In2HfWO7 in Cm by DFT-PBEsol => average distance from the W site to its 4 nearest neighbors 1.864 Å
WGeSiO6 in P2 by DFT-PBE => average distance from the W site to its 4 nearest neighbors 1.790 Å
WSi3O8 in C2 by DFT-PBEsol (remark: doubtful: a missing or small moment may come from starting with too little spin, or none) => average distance from the W site to its 4 nearest neighbors 1.870 Å